Computed values

Task: estimate the AM05 result for the La-Au-Zn compound LaAuZn [Pnma, #62].
Answer: density of states within about 0.4 eV of the Fermi level 0.710 states/eV per atom

Task: estimate the GAM result for the Ti-Ni-Ag-Al compound Ti3Ni2AgAl15 [Cm, #8].
Answer: density of states within about 0.4 eV of the Fermi level 0.511 states/eV per atom